Computed values

- W2CSi in P-6m2, (11-20) surface, 10.4 Å film: DFT-PBE (remark: doubtful: it includes the strain energy of another functional's geometry) surface energy 2.6 J/m²
- gallium nitride, (101̄0) surface plane, d_slab = 8.4 Å: DFT-PBE surface energy 1.5 J/m²
- CuNiCo in #44, (1 0 0) surface plane, d_slab = 3.7 Å: optB88-vdW (remark: doubtful: it includes the strain energy of another functional's geometry) surface energy 2.6 J/m²
- AlGaInP₃ in #156, (112̄0) surface plane, d_slab = 4.0 Å: PET-OMat-S (machine-learned potential) surface energy 0.5 J/m²
- MoAlSi in P3212, (0001) surface, 8.8 Å film: DFT (LDA) (remark: doubtful: it includes the strain energy of another functional's geometry) surface energy 2.5 J/m²
- WTaGeSi₃ in #38, (0 1 0) surface plane, d_slab = 9.2 Å: optB86b-vdW (remark: doubtful: it includes the strain energy of another functional's geometry) surface energy 2.3 J/m²
- rock-salt ScSb in Fm-3m, (001) surface, 8.8 Å film: DFT-PBE surface energy 0.5 J/m²
- CuNiFe in #156, (112̄0) surface plane, d_slab = 6.2 Å: DFT-PBEsol surface energy 2.4 J/m²
- PbSn4Se5 in I4/mmm, (110) surface, 6.0 Å film: DFT (LDA) surface energy 0.2 J/m²
- rock salt barium sulfide, (1 1 0) surface plane, d_slab = 6.8 Å: PBEsol+D3(BJ) surface energy 1.0 J/m²
- PbSiGe2 in R3m, (11-20) surface, 6.3 Å film: DFT-PBE surface energy 0.5 J/m²
- W₂GeSi₃ in #38, (0 1 0) surface plane, d_slab = 9.2 Å: DFT-PBEsol (remark: doubtful: it includes the strain energy of another functional's geometry) surface energy 2.3 J/m²
- B2 TiRu in Pm-3m, (110) surface, 6.5 Å film: DFT-PBEsol surface energy 2.8 J/m²
- WC-type niobium nitride, (112̄0) surface plane, d_slab = 8.9 Å: DFT-PBE surface energy 2.9 J/m²
- TiHfC₂ in #166, (101̄0) surface plane, d_slab = 4.6 Å: PET-MAD-S 1.6 (machine-learned potential) surface energy 4.2 J/m²
- WC-type molybdenum mononitride in #187, (112̄0) surface plane, d_slab = 4.3 Å: DFT-PBEsol (remark: doubtful: it includes the strain energy of another functional's geometry) surface energy 2.3 J/m²